First-principles data

Compound, Case, Theory, Remark, Result
initially clean Ge(100)-p(2×2) with buckled dimers after adsorption of 3.1 H atoms per nm², "reaction 1/2 H2(g) → H(surface), 1.28 nm² cell", HSE06//r²SCAN+rVV10, r2SCAN+rVV10 missed its lab check on metals, mean reaction energy (from zero up to this coverage) -0.61 eV; mean reaction energy (from 1.6 per nm² up to this coverage) -0.61 eV
initially clean monoclinic HfO₂(1̄11) with 3.1 O atoms per nm² replaced by S, "reaction O(surface) + H2S(g) → S(surface) + H2O(g), 1.31 nm² cell", HSE06//r²SCAN+rVV10, not checked against measurements, mean reaction energy (from zero up to this coverage) -0.19 eV; mean reaction energy (from 1.5 per nm² up to this coverage) 0.05 eV